non-crystalline In-Zn oxide of metal composition In:Zn = 1:3, In atom (neighbours O at 2.12, 2.16, 2.21 and 2.24 Å; nearest metal Zn at 3.02 Å; 1.76 Å from the defect) with the most spin in its sphere at an O vacancy (charge +1; the missing O was bonded to 2 In and 2 Zn; nearest metals In at 1.8 Å, Zn at 2.3 Å, In at 2.6 Å, Zn at 3.2 Å and Zn at 3.3 Å) by LAK on r2SCAN geometries (remark: a learned potential made the glass; it may ionize in a larger cell; this form is never the stable one in HSE06) => integrated s spin density within the atom's PAW sphere 0.142 electrons, p-projected spin density integrated over the atomic PAW sphere 0.094 electrons, d-orbital spin population in the atom's PAW sphere -0.001 electrons
amorphous InGaZnO4 of low density (5.24 g/cm³), In atom (neighbours O at 2.10, 2.14, 2.18, 2.20, 2.22 and 2.28 Å; nearest metal Ga at 2.86 Å; 4.01 Å from the defect) at an O vacancy (charge +1; the missing O was bonded to 2 In and 1 Ga; nearest metals In at 2.4 Å, In at 2.5 Å, Ga at 3.1 Å, Ga at 3.1 Å and In at 3.5 Å) by HSE06 on r2SCAN geometries (remark: a learned potential made the glass; this form is never the stable one in HSE06) => integrated s spin density within the atom's PAW sphere 0.005 electrons, p-projected spin density integrated over the atomic PAW sphere 0.003 electrons, d-orbital spin population in the atom's PAW sphere 0.001 electrons
non-crystalline In-Zn oxide of metal composition In:Zn = 1:1, O atom (neighbours Zn at 2.01 Å (which has 4 O), Zn at 2.03 Å (4 O), Zn at 2.09 Å (4 O), In at 2.24 Å (5 O); 2.35 Å from the defect) at interstitial H (charge 0; as H on metal; nearest metals Zn at 1.8 Å, Zn at 1.8 Å, Zn at 2.9 Å, Zn at 3.1 Å and In at 3.6 Å) by DFT (r2SCAN) (remark: a learned potential made the glass; this form is never the stable one in HSE06) => integrated s spin density within the atom's PAW sphere 0.007 electrons, p-projected spin density integrated over the atomic PAW sphere 0.182 electrons
non-crystalline Ga-Zn oxide of metal composition Ga:Zn = 1:1, Zn atom (neighbours O at 1.93, 2.00 and 2.02 Å; H at 1.96 Å; nearest metal Ga at 2.92 Å; 1.96 Å from the defect) at an O vacancy holding one H (charge 0; as H on metal; the missing O was bonded to 2 Ga and 1 Zn; nearest metals Ga at 1.8 Å, Zn at 2.0 Å, Ga at 2.9 Å, Zn at 3.0 Å and Zn at 3.1 Å) by HSE06 on r2SCAN geometries (remark: a learned potential made the glass; this form is never the stable one in HSE06) => integrated s spin density within the atom's PAW sphere 0.020 electrons, p-projected spin density integrated over the atomic PAW sphere 0.018 electrons, d-orbital spin population in the atom's PAW sphere 0.018 electrons
non-crystalline In–Ga–Zn oxide with [In]:[Ga]:[Zn] = 1:4:1, Ga atom (neighbours O at 1.81, 1.84 and 1.95 Å; nearest metal Zn at 2.95 Å; 1.67 Å from the defect) with the most spin in its sphere at an O vacancy (charge +1; the missing O was bonded to 1 In, 2 Ga and 1 Zn; nearest metals Ga at 1.7 Å, Zn at 2.0 Å, Ga at 2.3 Å, In at 2.4 Å and Ga at 3.5 Å) by HSE06 on r2SCAN geometries (remark: a learned potential made the glass; this form is never the stable one in HSE06) => integrated s spin density within the atom's PAW sphere 0.094 electrons, p-projected spin density integrated over the atomic PAW sphere 0.111 electrons, d-orbital spin population in the atom's PAW sphere 0.011 electrons
non-crystalline In-Zn oxide of metal composition In:Zn = 1:5, In atom (neighbours O at 2.09, 2.10, 2.11, 2.17 and 2.21 Å; nearest metal Zn at 2.93 Å; 4.61 Å from the defect) at interstitial H (charge 0; as H on metal; nearest metals Zn at 1.7 Å, Zn at 1.8 Å, Zn at 2.9 Å, Zn at 3.2 Å and Zn at 3.2 Å) by DFT (r2SCAN) (remark: a learned potential made the glass; this form is never the stable one in HSE06) => integrated s spin density within the atom's PAW sphere -0.002 electrons, p-projected spin density integrated over the atomic PAW sphere 0.000 electrons, d-orbital spin population in the atom's PAW sphere 0.002 electrons
non-crystalline Ga-Zn oxide of metal composition Ga:Zn = 1:5, O atom (neighbours Zn at 1.91 Å (which has 3 O), Zn at 1.98 Å (4 O), Zn at 1.99 Å (4 O), Zn at 2.05 Å (4 O); 2.8 Å from the defect) at an O vacancy (charge +1; the missing O was bonded to 1 Ga and 2 Zn; nearest metals Ga at 1.7 Å, Zn at 1.9 Å, Zn at 2.0 Å, Ga at 3.1 Å and Zn at 3.2 Å) by HSE06 on r2SCAN geometries (remark: a learned potential made the glass; this form is never the stable one in HSE06) => integrated s spin density within the atom's PAW sphere 0.004 electrons, p-projected spin density integrated over the atomic PAW sphere 0.053 electrons
non-crystalline In–Ga–Zn oxide with [In]:[Ga]:[Zn] = 1:3:6, Zn atom (neighbours O at 1.89, 1.95, 1.97 and 1.99 Å; nearest metal In at 2.88 Å; 6.0 Å from the defect) at an O vacancy holding one H (charge 0; as H on metal; the missing O was bonded to 1 Ga and 3 Zn; nearest metals Zn at 1.5 Å, Ga at 2.1 Å, Zn at 2.6 Å, Zn at 3.1 Å and Ga at 3.2 Å) by DFT (r2SCAN) (remark: a learned potential made the glass; this form is never the stable one in HSE06) => integrated s spin density within the atom's PAW sphere 0.002 electrons, p-projected spin density integrated over the atomic PAW sphere 0.003 electrons, d-orbital spin population in the atom's PAW sphere 0.002 electrons
non-crystalline In–Ga–Zn oxide with [In]:[Ga]:[Zn] = 1:3:2, In atom (neighbours O at 2.05, 2.06, 2.15, 2.20 and 2.33 Å; nearest metal Ga at 3.17 Å; 5.07 Å from the defect) at an O vacancy (charge +1; the missing O was bonded to 2 Ga and 1 Zn; nearest metals Ga at 1.8 Å, Ga at 1.9 Å, Zn at 2.7 Å, Ga at 3.5 Å and Zn at 3.6 Å) by LAK on r2SCAN geometries (remark: a learned potential made the glass; this form is never the stable one in HSE06) => integrated s spin density within the atom's PAW sphere 0.002 electrons, p-projected spin density integrated over the atomic PAW sphere 0.003 electrons, d-orbital spin population in the atom's PAW sphere 0.001 electrons
non-crystalline In-Zn oxide of metal composition In:Zn = 1:2, O atom (neighbours Zn at 2.02 Å (which has 4 O), In at 2.09 Å (6 O), In at 2.11 Å (4 O), Zn at 2.15 Å (5 O); 2.71 Å from the defect) at an O vacancy (charge +1; the missing O was bonded to 4 In; nearest metals In at 1.9 Å, In at 2.1 Å, In at 2.5 Å, Zn at 2.9 Å and In at 2.9 Å) by DFT (r2SCAN) (remark: a learned potential made the glass; it may ionize in a larger cell; this form is never the stable one in HSE06) => integrated s spin density within the atom's PAW sphere 0.006 electrons, p-projected spin density integrated over the atomic PAW sphere 0.050 electrons
amorphous In-Ga-Zn oxide (In:Ga:Zn = 2:3:1), Ga atom (neighbours O at 1.84, 1.85 and 1.96 Å; nearest metal Ga at 2.88 Å; 1.8 Å from the defect) with the most spin in its sphere at an O vacancy (charge +1; the missing O was bonded to 1 In and 2 Ga; nearest metals Ga at 1.8 Å, In at 2.3 Å, Ga at 2.6 Å, Ga at 3.4 Å and Ga at 3.8 Å) by HSE06 on r2SCAN geometries (remark: a learned potential made the glass; this form is never the stable one in HSE06) => integrated s spin density within the atom's PAW sphere 0.130 electrons, p-projected spin density integrated over the atomic PAW sphere 0.101 electrons, d-orbital spin population in the atom's PAW sphere 0.007 electrons
amorphous Ga2O3 (a-Ga2O3), Ga atom (neighbours O at 1.85, 1.85 and 1.87 Å; H at 1.59 Å; nearest metal Ga at 2.98 Å; 1.59 Å from the defect) at an O vacancy holding two H (charge +1; as one H on metal and a hydroxyl; the missing O was bonded to 3 Ga; nearest metals Ga at 1.9 Å, Ga at 1.9 Å, Ga at 2.5 Å, Ga at 3.3 Å and Ga at 3.5 Å) by DFT (r2SCAN) (remark: a learned potential made the glass; this form is never the stable one in HSE06) => integrated s spin density within the atom's PAW sphere 0.006 electrons, p-projected spin density integrated over the atomic PAW sphere 0.006 electrons, d-orbital spin population in the atom's PAW sphere 0.000 electrons